First-principles data

A Sn dopant on a Zr site (17-fold site) in hexagonal Zr5Ga3O [P6_3/mcm] (substituted fraction x = 1/20) was studied in HSE06, where its density of states within about 0.4 eV of the Fermi level equals 0.428 states/eV per atom.

Within r²SCAN, a Ni dopant on a Li site (site 2 of 2) in wurtz-kesterite Li2CoSnS4 (substituted fraction x = 1/8) is found to have a substitution energy of 2.32 eV.

Within r²SCAN, Zn substituting for Ga in Y3GaS6 [Cmc21] (1 in 4) is found to have a lattice constant a of 10.66 Å, a lattice constant b of 13.32 Å, a lattice constant c of 6.442 Å, a mean distance from the doped site to its 4 nearest neighbours of 2.336 Å and a change in volume per atom of -0.258 %.

The (110) surface of SrSc4Ni5 [P4/mmm] (4.5 Å film) was studied in r2SCAN+rVV10, where its surface energy equals 1.26 J/m².